First-principles data

compound	symmetry	theory	formation energy referenced to the C2/c phases of SrGaF$_{5}$ and BaGaF$_{5}$ [meV/atom]
BaSrGa$_{2}$F$_{10}$	C2, #5	HSE06	2.699